compound & case & functional & remark & initial-state Ga 1s binding-energy shift (relative to its element's mean in the defect-free film) [eV] & initial-state Ga 1s binding-energy shift (relative to the same atom without the defect) [eV] \\
\hline
amorphous Ga-Zn oxide (Ga:Zn = 2:1) & Ga atom (bonded to 4 O; 2.96 Å from the defect) at interstitial H (charge -1; as H on metal; nearest metals Zn at 1.6 Å, Zn at 1.7 Å, Zn at 2.8 Å, Ga at 3.0 Å and Zn at 3.1 Å) & r²SCAN & not checked against measurements; a learned potential made the glass; usually not the lowest form at this charge; without the cell's charged background, about 0.2 eV higher per unit of positive charge; with the core hole its sign may differ & -0.02 & 0.05 \\
amorphous In-Ga-Zn oxide (In:Ga:Zn = 1:4:1) & Ga atom (bonded to 4 O; 3.76 Å from the defect) at interstitial H (charge +1; as a hydroxyl; nearest metals Ga at 2.3 Å, Ga at 2.4 Å, Zn at 2.5 Å, Zn at 2.6 Å and Ga at 3.1 Å) & r²SCAN & not checked against measurements; a learned potential made the glass; without the cell's charged background, about 0.2 eV higher per unit of positive charge; with the core hole its sign may differ & 0.07 & 0.12 \\